CaHfS3 (Cmcm) by r2SCAN+rVV10, averaged at 300 K => avg. m_h* 0.52 m₀
ZnWO2Cl4 (I-4m2) by r2SCAN+D4, averaged at 300 K => avg. m_h* 3.14 m₀
Zn3Te2I2 (Pmc21) by r2SCAN+D4, averaged at 300 K => avg. m_h* 0.57 m₀
Li2BiO2(OH) (P21/m) by r2SCAN+D4, averaged at 300 K => avg. m_h* 0.69 m₀
YCu3Te3 (R-3) by r2SCAN+rVV10, averaged at 300 K => avg. m_h* 0.37 m₀
CuMg2I2Br3 (P21/m) by r2SCAN+rVV10, averaged at 300 K => avg. m_h* 1.14 m₀
TlF (P4/nmm) by r2SCAN+rVV10, averaged at 300 K => avg. m_h* 2.05 m₀
Ba8HfSn7O24 (R-3m) by r2SCAN, averaged at 300 K => avg. m_h* 2.22 m₀
Cu2WSe4 (I-42m) by r2SCAN, averaged at 300 K => avg. m_h* 1.10 m₀
NbS2Cl2 (C2/m) by r2SCAN+D4, averaged at 300 K => avg. m_h* 2.56 m₀
InSiHS (P21/m) by r2SCAN+rVV10, averaged at 300 K => avg. m_h* 0.45 m₀
Th2PON (P3m1) by a calculation of effective masses (r2SCAN on HSE06's structure, without spin-orbit coupling) => avg. m_h* 1.29 m₀, DOS effective mass of electrons m_de 1.09 m₀, lightest principal electron mass 1.13 m₀, heaviest principal electron mass 1.26 m₀, interband spacing to the next-higher band at the electron band edge 1.47 eV, r2SCAN DOS effective mass of holes 2.89 m₀